Computed values

Within r²SCAN+rVV10 with HSE06 band edges, P-6m2 MoP(0001) on Cm ScAl3N4(010) [wurtzite (11-20)] (remark: this method failed a lab check: a barrier's change between two metals on one substrate) is found to have a ΦBn of 2.23 eV and a ΦBp of 2.81 eV.